Q: What does PET-OMat-S (machine-learned potential) give for tetragonal tungsten silicide (-1.5% (100) biaxial strain)?
A: The lowest zone-centre optic mode frequency (negative when imaginary) is 259.9 1/cm.

Q: What does DFT (LDA) give for PtNiSi (space group F-43m, cubic) (external pressure of 10 GPa)?
A: The lowest zone-centre optic mode frequency (negative when imaginary) is 224.5 1/cm.

Q: What does DFT-PBEsol give for Tl2PdCl4 (space group P4/mmm, tetragonal)?
A: The lowest zone-centre optic mode frequency (negative when imaginary) is 34.37 1/cm.

Q: What does DFT-r2SCAN give for cubic antiperovskite Na3OCl (-2% (001) biaxial strain)?
A: The lowest zone-centre optic mode frequency (negative when imaginary) is 82.49 1/cm, the orientationally averaged electronic relative permittivity ε_r,∞ is 2.659, the n_∞ (orientational average) is 1.631 and the birefringence Δn (n_e − n_o) is 0.006.